First-principles data

Formula	Symmetry	System	Functional	Remark	Result
cyclo[C(CH$_2$CH$_3$)(SiCl)CHCHCHCH]* → cyclo[C(CH$_2$CH$_3$)(Si)CHCHCHCH]* + Cl* on Si-terminated IrSi(011) (b < a < c)	-	-	rev-vdW-DF2	not checked against measurements	reaction energy (each species adsorbed separately) 0.06 eV
aluminum nitride	P6$_3$mc	B4 structure, uniaxial strain ε$_{zz}$ with z ⊥ (10-10), ε$_{xx}$ = ε$_{yy}$ = 0	DFT-r2SCAN	-	longitudinal modulus (at small strain) 412 GPa
amorphous In-Ga-Zn-O (In:Ga:Zn = 3:1:2)	-	O atom (bonded to 2 In, 1 Ga and 1 Zn; 2.77 Å from the defect) at an O vacancy holding one H (charge -1; as H on metal; the missing O was bonded to 2 In and 2 Zn; nearest metals In at 1.3 Å, In at 1.7 Å, In at 2.8 Å, Zn at 3.8 Å and Ga at 3.8 Å)	LAK on r2SCAN geometries	such values missed their lab check; a learned potential made the glass; metals trap two of the electrons, and in HSE06 such forms are almost never as stable as charge +1	quadrupole coupling C_Q of ¹⁷O 1.41 MHz
an isolated pair of neutral C and P atoms	-	lowest electronic state found, relative to the separate atoms	scalar-relativistic ωB97M-V	not checked against measurements	interaction energy (0.7 Å apart) 96.00 eV; interaction energy (0.8 Å apart) 61.36 eV; interaction energy (0.9 Å apart) 36.01 eV; interaction energy (1 Å apart) 18.72 eV; interaction energy (1.1 Å apart) 7.668 eV; interaction energy (1.2 Å apart) 1.005 eV
polar orthorhombic (Pca21) ZrO2 with Mg on 3.12% of the cation sites and compensating vacancies on 1.56% of the O sites	-	(001) film at -3% biaxial strain, one quasi-random Zr31MgO63 cell, uniform polarization reversal through the tetragonal structure	HSE06 on r2SCAN+rVV10 geometries	not checked against measurements	switching barrier 32.4 meV per formula unit
reaction Ru(Me-amd)(CO)* → Ru(Me-amd)* + CO* on Ru(10-11)	-	Me-amd: N,N'-dimethylacetamidinate	r2SCAN+rVV10//rev-vdW-DF2	this method puts whole depositions too far uphill; close to its periodic image, so may depend on the cell's size	reaction energy (each species adsorbed separately) 0.09 eV
clean (100) surface of TiN	-	O atom (bonded to C, and to Ti of the surface) of intact adsorbed CF3COOH, θ = 0.86 nm⁻²	RPBE ΔSCF on r2SCAN+rVV10 geometries	not checked against measurements; at best metastable, as a reacted form is lower	core-level O 1s binding-energy shift (relative to O bonded to C in gaseous CF3COOH, after adding the adsorbate-free surface's work function) -5.10 eV
gaseous BCl2(NMe3)⁺	-	singlet, cation of: dichloro(trimethylamine)boron	ωB97X-D3(BJ)	-	zero-point energy 3.610 eV
gas-phase electron-impact dissociative ionization BiS + e⁻ → S⁺ + Bi + 2e⁻	-	-	PBE0-D3(BJ)//ωB97X-D3(BJ)	not checked against measurements	thermochemical threshold energy at 0 K 13.77 eV
dissociative ionization of gas-phase SiFBrI by electron impact to give SiFBr⁺ + I + 2e⁻	-	-	B2GP-PLYP-D3(BJ)//ωB97X-D3(BJ)	not checked against measurements	thermochemical threshold energy at 0 K 11.12 eV
gas-phase reaction GeEt2 → GeHEt + C2H4	-	-	r2SCAN-D4//PBE0-D3(BJ)	not checked against measurements	reaction enthalpy at 298 K 123.8 kJ/mol
InGaZnO$_4$ (amorphous, low density, 5.24 g/cm³)	-	metal atom (of those within 4 Å) whose 1s level changes most at an O vacancy (charge +2)	HSE06 ΔSCF on r2SCAN geometries	not checked against measurements; a learned potential made the glass; some sites include a lasting rearrangement of the glass	scatter (1σ) of the core-level Ga 2p binding-energy shift (over 7 sites where that is Ga) 0.73 eV
gaseous RhCp(CO)(py)	-	name: carbonyl(cyclopentadienyl)(pyridine)rhodium	ωB97X-D3(BJ)	-	zero-point energy 5.030 eV
diamond cubic Si	Fd-3m	vacancy of Si next to interstitial H, charge -1, C3v symmetry	RPBE at r2SCAN's lattice	the ground state's spin is unsure	bond length H-Si (at the defect, 64-site cell, one k-point) 1.507 Å
Mg/V co-doped zinc-blende AlN (16.7% Mg and 8.33% V, as fractions of cation sites)	-	fully relaxed, single Al$_{36}$Mg$_8$V$_4$N$_{48}$ SQS	r2SCAN+rVV10	-	effective coordination number of N 3.7; mean bond length of N 1.897 Å
gas-phase ion-pair formation e⁻ + BEt2Cl → BEtCl⁺ + C2H5⁻ + e⁻	-	-	CCSD(T)//ωB97X-D3(BJ)	not checked against measurements	thermochemical threshold energy at 0 K 11.15 eV
aqueous [MoF(OH)4(H2O)]⁻	-	distorted octahedral, triplet	B3LYP-D4/C-PCM with no outer waters	-	O-H bond length of the most positive H 0.971 Å; zero-point energy 204.0 kJ/mol; coordination number of Mo 6
gas-phase reaction GeMe3(NCO) → GeMe3 + NCO	-	-	PBE0-D3(BJ)	-	Ge-N distance to the leaving ligand in the reactant 1.855 Å; total Wiberg-Mayer bond order to the leaving ligand 0.75; relaxed force constant of the bond that breaks 271 N/m; Bader charge on the leaving ligand in the reactant -0.69 e; electronic dissociation energy to unrelaxed fragments 452 kJ/mol
alpha-AlF3	R-3c	interstitial Mo	DD-RSH-CAM	a lower state may be missing; the carriers may be the host's own; a charge may not be stable; this method missed its lab check	highest stable charge 5 e
CH$_3$OH on the mixed aluminum/rhodium-terminated RhAl (110) surface	-	-	detailed balance with unit sticking on r2SCAN+rVV10//rev-vdW-DF2	the same calculation in rev-vdW-DF2 missed its lab check on binding energies	log10 of the desorption rate constant in s⁻¹ (200 °C) 8.4; log10 of the desorption rate constant in s⁻¹ (300 °C) 9.6; log10 of the desorption rate constant in s⁻¹ (400 °C) 10.5
an O vacancy near the interface of amorphous HfO2 on amorphous InGa3Zn2O8	-	4.4 Å into the amorphous HfO2 from interface 1, at a site bonded to 3 Hf	DFT-HSE06	one site in one model	net spin moment (charge state +1) 1 μB; shortest distance across the vacancy, Hf-Hf (charge state +1) 3.19 Å; largest Hirshfeld spin of one atom, on Hf (charge state +1) 0.26 μB
AlH(CH$_3$)F(ads) → Al(CH$_3$)F(ads) + H(ads) on IrAl(110) with mixed Al/Ir termination	-	-	optB88-vdW//rev-vdW-DF2	the same calculation in rev-vdW-DF2 missed its lab check; no saddle was found on the path	energy of the proposed path's top relative to the gas-phase reactant -2.85 eV
amorphous In-Ga-Zn-O (In:Ga:Zn = 2:2:1)	-	O atom (of a hydroxyl; neighbours In at 2.15 Å (which has 5 O), In at 2.22 Å (7 O); H at 0.980 Å; 0.98 Å from the defect) at interstitial H (charge -1; as a hydroxyl; nearest metals Zn at 2.4 Å, In at 2.7 Å, In at 2.8 Å, Ga at 2.9 Å and In at 3.1 Å)	LAK on r2SCAN geometries	such values missed their lab check; a learned potential made the glass; metals trap two of the electrons, and in HSE06 such forms are almost never as stable as charge +1; the sign means little, as η is near 1	quadrupole coupling C_Q of ¹⁷O -5.50 MHz; field-gradient asymmetry η 0.81
cubic dysprosium oxide	-	Ta$_{\mathrm{i}}$	r2SCAN with HSE06 band edges	a lower state may be missing; an unsure finite-size correction; such peaks were too low in GaN	emission peak if radiative (hole capture at charge +4) 1.62 eV
anatase TiO$_2$:Mg,Ta (1 Mg and 2 Ta at Ti sites, 16-formula-unit cell)	-	lowest-energy arrangement identified, zero stress, space group P-4m2, ideal anatase setting with a ≤ b, monodomain, clamped (constant-strain) response at 0 K	DFT (LDA)	the same calculation in r2SCAN+rVV10 missed its lab check	mean static permittivity 41.2; static permittivity along a 50.3; static permittivity along b 50.3; static permittivity along c 23.0
boron nitride	F-43m	Na$_{\mathrm{B}}$, [defect] = 1×10²⁰ cm⁻³, q = -2, ignoring scattering from mobile carriers	HSE06 (partly with r2SCAN force constants) + T-matrix and Boltzmann transport	the same calculation in r2SCAN missed its lab check on dopants that give free carriers; the defect's scattering is probably a little low	lattice thermal conductivity at 300 K (with only the defect's force-constant change) 384 W/(m K)
bare Rh(111)	-	surface Rh atom (bonded to 9 Rh, and to Sn of the adsorbate; level with the adsorbate-free surface's top heavy atom; one of 2 alike) beside intact adsorbed Sn(NMe2)4, coverage 1.01 per nm²	PBEsol ΔSCF on r2SCAN+rVV10 geometries	its lab check passed, but had no case like this; partly dissociated, with a bond stretched by over 18%; at best metastable, as a reacted form is lower	core-level Rh 3d5/2 binding energy (from the Fermi level, calibrated to one measured line) 306.79 eV; core-level Rh 3d5/2 binding-energy shift (relative to the substrate's own line) -0.43 eV
a-Al$_2$O$_3$ with an OH site density of 7.2 sites/nm²	-	reaction O-[C3H9Si]* + AlMe3 → O-AlMe2* + [C3H9Si]Me (AlMe3 = trimethylaluminium) at a full inhibitor layer of (dimethylamino)trimethylsilane (bound by SiMe3(NMe2) + H* → SiC3H9* + C2H7N; 2.7 per nm²), less one molecule per cell,, 1.11 nm² supercell	ωB97M-V//r2SCAN+rVV10	not checked against measurements; one patch of a glass that a learned potential made; the slab has a lower form	reaction energy (from the separated reactants to the adsorbed products) -1.08 eV; reaction energy (from the separated reactants to the separated products) -0.40 eV
the aqueous equilibrium [ZnF(H2O)5]⁺ + F⁻ ⇌ [ZnF2(H2O)4] + H2O	-	-	ωB97M-V/SMD//B3LYP-D4 with 12 explicit outer waters	this method missed its lab check; the method's mean absolute error on like measurements is 1.8 log units	log10 of the binding constant at 25 °C 0.0; standard Gibbs energy of reaction at 25 °C -0.1 kJ/mol
Zn/Hf co-substituted wurtzite GaN with cation-site fractions of 16.7% Zn and 16.7% Hf	-	(0001) epitaxial film, 0% biaxial strain, alloy modeled by one Ga$_{32}$Zn$_8$Hf$_8$N$_{48}$ SQS	HSE06 on r2SCAN+rVV10 geometries	this method missed its lab check	calculated band gap (counting any defect levels) 2.54 eV
W/1H-MoS$_2$ free-standing monolayer with two adjacent top-face S monovacancies (one W atom)	-	-	rev-vdW-DF2 on r2SCAN+rVV10 geometries	the same calculation in r2SCAN+rVV10 missed its lab check; a lower state that displaces an atom of the sheet isn't counted	binding energy (at its deepest site, against the free atom, positive if bound) 6.21 eV; energy relative to an adatom on the pristine sheet (at its deepest site) -4.07 eV
otherwise H-terminated 1 ML Ge on Si(001)-(2×1)	-	reaction GeH2* → Ge* + H2(g) (elimination from an adsorbed fragment; the group's H leaves with one of its own H atoms) bridging the two atoms of one dimer (Ge and Ge), 2.36 nm² surface cell	rev-vdW-DF2//r2SCAN+rVV10	not checked against measurements	reaction energy (to the separated products) 0.38 eV